Computed values

MoNiSi(110) [F-43m], thickness t = 4.0 Å by PBE → electron work function 4.58 eV
RuPd2NiGe2(100) [P4/nmm], thickness t = 3.6 Å by LDA → electron work function 5.04 eV
HfTi3 [Pmmm], (110) surface, 7.3 Å film by PBE → electron work function 4.51 eV
TaWO4 [Cmmm], (010) surface, 10.7 Å film by PBEsol → electron work function 4.75 eV
HfZr2Se6, P_Se in a sheet, sublattice concentration 1/24 by RPBE → electron work function 5.48 eV
FeSi-type RuGe(001), thickness t = 4.9 Å by PBE → electron work function 4.69 eV
ordered Sn0.5Ge0.5O2(001) [P-42_1m], thickness t = 18.3 Å by AM05 → electron work function 5.64 eV
NiIBr [R3m], sheet, 2 layers by LDA (remark: doubtful) → electron work function 4.93 eV
Pt2Ga3, (0001)-oriented film, approximately 10 Å thick, with Ge on the outermost Ga sites by r2SCAN → electron work function 4.64 eV
RuNiAl2, (110) film, about 10 Å thick, with Si for the outermost Al by r2SCAN → electron work function 4.92 eV
cubic V4GaS8(001), thickness t = 14.4 Å by LDA (remark: doubtful) → electron work function 5.32 eV
Li2GaPTe(110) [P4/mmm], thickness t = 5.1 Å by r2SCAN → electron work function 5.17 eV
VSnSe4 [P2/m], 2D sheet, thickness of 2 layers by PBE+D3(BJ) → electron work function 5.41 eV
Bi3Se4 [R-3m], 2D sheet, thickness of 2 layers by PBE+D3(BJ) → electron work function 4.57 eV
bcc gold(110), thickness t = 11.5 Å by r2SCAN → electron work function 5.14 eV; vs measured: Au (fcc, Fm-3m): work function = 5.2 eV (single crystal, (110) face)
carborundum(11-20) [P3m1], thickness t = 4.6 Å by PBEsol → electron work function 4.88 eV; vs measured: SiC (phase not stated): work function = 4.4 eV
Ti4CN(100) [I-4m2], thickness t = 4.2 Å by PBEsol → electron work function 3.61 eV
ordered NbAs0.5P0.5(010) [Imm2], thickness t = 5.2 Å by PBEsol → electron work function 4.56 eV
PtAu(11-20) [P-6m2], thickness t = 9.7 Å by r2SCAN → electron work function 5.18 eV
MoAlB MAB phase(001), thickness t = 7.7 Å by r2SCAN → electron work function 4.40 eV
HfZr2CN2(10-10) [P-3m1], thickness t = 11.2 Å by PBE → electron work function 3.06 eV
TiGeSi(110) [F222], thickness t = 8.4 Å by LDA → electron work function 4.11 eV
MnP-type MoAs [Pnma], (100) surface, 9.1 Å film by PBE → electron work function 4.72 eV
Sb3GaSe4Te2, neutral Te_Sb (next to 6 Se) in a sheet, simulation box of 20 atoms by PBE (remark: doubtful) → electron work function 4.39 eV